DFT results

According to LDA, CrS$_2$ in Fd$\bar{3}$m has a net magnetic moment of 0.67 μB/atom.

According to GGA-PBEsol, ordered Al$_{0.25}$Ga$_{0.75}$P in P$\bar{4}$3m (under biaxial strain of +2.4% in the (001) plane) (remark: doubtful) has a static dielectric constant of 12.5.